DFT results

At the LDA level, Fe3B2 (space group P4/mbm, No. 127) (compare: mixture) shows a band gap calculated within the local density approximation of 0.00 eV.
At the LDA level, Ca2Ir2Si (space group C2/c) (compare: elements) shows a band gap calculated within the local density approximation of 0.00 eV.